Compound	System	Functional	Wiberg bond order from Te to the ligand's phosphoryl O	Lowest Wiberg bond order from Te to hydroxide	Highest Wiberg bond order from Te to hydroxide
aqueous [Te(HPO$_4$)(OH)$_5$]⁻ ion	octahedral, singlet, ligand bound by 1 phosphoryl O, protonated at phosphoryl O; ligand, in any protonation state: phosphate	ωB97M-V/SMD//B3LYP-D4 with no outer waters	0.53	0.58	0.67